First-principles data

hybrid DFT (HSE06) gives Mn2SeTe [P-6m2] (on the lattice of Mn2STe) a magnetic moment per atom of 0.0 Bohr magnetons per atom.